DFT results

[LAK on r2SCAN geometries] InGaZnO₄ quenched into the amorphous state at 3 K ps⁻¹, O atom (bonded to 1 In, 1 Ga and 2 Zn at 1.89 to 2.08 Å), quenched, defect-free, sample ID 5 (remark: such values missed their lab check; a learned potential made the glass): C_Q(¹⁷O) = 3.38 MHz